Within r2SCAN+rVV10, O3 adsorbed on GaN(0001), with NH2 on three in four of the top Ga atoms and NH3 on the rest (coverage 0.95 per nm², intact) (remark: the slab has an unscreened polarization field; at best metastable, as a reacted form is lower in r2SCAN+rVV10) is found to have an adsorption-induced deformation energy of the surface of 0.08 eV, an adsorbate deformation energy of 0.04 eV, an adsorbate-surface interaction energy E_int at the adsorbed geometry of -0.60 eV, an E_ads,nl (nonlocal dispersion part of the adsorption energy) of -0.14 eV, a ΔZPE_ads of 0.03 eV and a highest harmonic wavenumber of the adsorbate of 1141 1/cm. Cu on Hf's site in monoclinic HfO2 [P21/c] (net spin 1 μB at charge 0 and 2 μB at charge -1, in a metastable form at charge 0) was studied in HISS (remark: the same atoms are lower as another defect; may be a broken-symmetry spin state; the spin is unsure; the host also self-traps holes; such values missed their lab check), where its E_opt (vertical), hole photoionization to the valence band from charge 0 equals 2.48 eV.